Computed values

[rev-vdW-DF2//PBE0-D3(BJ)] gas-phase reaction Zn(N(CH3)2)(C2H5) → Zn(C2H5) + N(CH3)2 (remark: not checked against measurements): enthalpy change for the reaction at 298 K = 264.5 kJ mol⁻¹
[rev-vdW-DF2//PBE0-D3(BJ)] gas-phase reaction CH2NH → CHNH + H (remark: not checked against measurements): enthalpy change for the reaction at 298 K = 390.7 kJ mol⁻¹